Computed values

When the scandium gold carbide Sc₂Au₂C (R3̄m, #166) is calculated with r²SCAN+D3(BJ)+SOC, the density of states within about 0.2 eV of the Fermi level is 0.214 states/eV per atom.
We ran r2SCAN meta-GGA on TiZr5C3 (R3) and found that its density of states within about 0.2 eV of the Fermi level is 0.599 states/eV per atom.
When the magnesium platinum carbide Mg₂Pt₆C (Fm3̄m, #225) is calculated with SCAN+rVV10, the density of states within about 0.2 eV of the Fermi level is 0.133 states/eV per atom.
We ran vdW-DF-cx on the lead copper zinc oxide Pb₂CuZnO₄ (P4/mmm, #123) and found that its density of states within about 0.2 eV of the Fermi level is 0.116 states/eV per atom.
When the Zr-Au-Rh compound ZrAuRh (I4mm, #107) is calculated with MS-B86bl, the density of states within about 0.2 eV of the Fermi level is 0.631 states/eV per atom and the mean Fermi velocity is 2.934 10⁵ m/s.
When Heusler GaRu₂Nb (Fm3̄m, #225) (lattice parameters set to NbRu₂Al values) is calculated with DFT (PBEsol), the density of states within about 0.2 eV of the Fermi level is 0.073 states/eV per atom, the Drude plasma energy (mean over directions) is 1.765 eV and the resistivity times mean free path, ρλ (mean over directions) is 79.34 10⁻¹⁶ Ω m².
We ran HSE06 hybrid DFT on PtTe2 (P-3m1) (-0.8% biaxial strain in the (0001) plane) and found that its density of states within about 0.2 eV of the Fermi level is 0.310 states/eV per atom, its mean Fermi velocity is 5.341 10⁵ m/s, its energy relative to the unstrained cell is 1.774 meV/atom and its mean in-plane stress, positive in tension is -1.392 GPa.
When the Ir-Ni-Sn compound IrNiSn₄ (P4/mmm, #123) (lattice parameters set to CoNiSn₄ values) is calculated with DFT-LDA, the density of states within about 0.2 eV of the Fermi level is 0.310 states/eV per atom.
We ran vdW-DF-cx on Nb₄Se₃S (P6̄m2, #187) (remark: doubtful: the average over energy may be far from the value at the Fermi level itself, and can even change the other way) and found that its density of states within about 0.2 eV of the Fermi level is 0.548 states/eV per atom.
We ran rVV10 on ZrVS₃Te (P3m1, #156) (lattice parameters set to HfZrS₃Te values) and found that its density of states within about 0.2 eV of the Fermi level is 0.504 states/eV per atom, its spin polarisation near the Fermi level is 75.33 % and its largest spin moment on one atom is 1.325 μB.
When the Mg-Rh-Ni compound Mg₃Rh₂Ni (Cmmm, #65) is calculated with r²SCAN+rVV10, the density of states within about 0.2 eV of the Fermi level is 0.441 states/eV per atom.
When V2CuAl (P4/mmm) is calculated with HISS, the density of states within about 0.2 eV of the Fermi level is 0.634 states/eV per atom, the mean Fermi velocity is 4.594 10⁵ m/s, the shear modulus (Hill average) is 50.73 GPa, the Young's modulus (Hill average) is 138.7 GPa, the elastic constant C11 is 198.0 GPa and the elastic constant C12 is 192.6 GPa.
We ran HSE06 hybrid DFT on the Zr-Zn-Al compound ZrZnAl₂ (P4/mmm, #123) and found that its density of states within about 0.2 eV of the Fermi level is 0.200 states/eV per atom.
When the Nb-Pt compound NbPt₃ (Pm3̄m, #221) is calculated with HSE06 hybrid DFT, the density of states within about 0.2 eV of the Fermi level is 1.078 states/eV per atom and the mean Fermi velocity is 3.127 10⁵ m/s.
When the Zn-Au-Al compound ZnAu₂Al (P6₃/mmc, #194) is calculated with SOGGA, the density of states within about 0.2 eV of the Fermi level is 0.207 states/eV per atom.
We ran AM05 on the Ta-Ni compound TaNi₅ (Cmmm, #65) ((001) biaxial strain, ε = -2.25%) and found that its density of states within about 0.2 eV of the Fermi level is 0.786 states/eV per atom.